Crystal, Symmetry, Theory, Magnetic moment [μB/atom]
LaMnN2, #5, DFT-r2SCAN, 0.17